Formula  Symmetry  System  Theory  Isotropic hyperfine interaction with the oxygen-17 nucleus [MHz]  ¹⁷O dipolar hyperfine coupling T (A∥ = a_iso + 2T) [MHz]  C_Q(¹⁷O) [MHz]  Atomic spin population (Voronoi partitioning) [electrons]
quartz (SiO2)  P3221  nearest-neighbor F(O)–C(Si) pair, charge 0, spin 1/2, about C1 symmetry, nucleus: O with 1 C at 1.36 Å and 1 Si at 1.64 Å, 1.36 Å from the atom with the most spin  DD-PBE0 on HSE06 geometries  -14.7  -17.1  -9.43  0.086